First-principles data

| Compound | Space group | Theory | Mean atomic volume [Å3/atom] |
|---|---|---|---|
| Gd₃CuO₆ | No. 38 | r2SCAN+U | 14 |